Simulation summary

We ran r2SCAN with HSE06 band edges on C on N's site in Li4Ca2MgSi2N6 in C2/m (site 4i at 0.38 0 0.69) and found that its no. of unpaired e⁻ (charge +1) is 2, its no. of unpaired e⁻ (charge 0) is 1 and its no. of unpaired e⁻ (charge -1) is 0.00.